Calculated properties

## vaterite lutetium borate (space group C2/c)
r2SCAN results
E_form: -3.33 eV/atom

## ZnMn₂Cl₆ (space group P4₂/mnm)
r²SCAN+U results
E_form: -1.50 eV/atom

## V₂TcSi (space group P4₁22)
r2SCAN results
cell volume per atom: 12.9 Å^3/atom

## LiYCo₂Ni₂ (space group Imm2)
r2SCAN results
magnetization M: 0.60 μ_B/atom